Computed values

[transition-state theory on optB88-vdW//r²SCAN+rVV10] a-SiO2 slab with 4.1 surface OH per nm², reaction [C4H10O2Si]H* + MoCl5 → [C4H10O2Si]MoCl4* + HCl at a full inhibitor layer of butyltrihydroxysilane (bound by Si(nBu)(OH)3 + H* → SiC4H11O2* + H2O; 2.8 per nm²), less one molecule per cell,, cell footprint 1.45 nm², gas pressure set to 10 Pa (remark: not checked against measurements; an unconfirmed saddle; one patch of a glass that a learned potential made; the separated products may be too high; the slab has a lower form; with estimated vibrations): log10 of the net rate per site in s⁻¹ at 250 °C, ignoring competing reactions = 3.4, log10 of the net rate per site in s⁻¹ at 400 °C, ignoring competing reactions = 2.9, log10 of the net rate per site in s⁻¹ at 550 °C, ignoring competing reactions = 2.3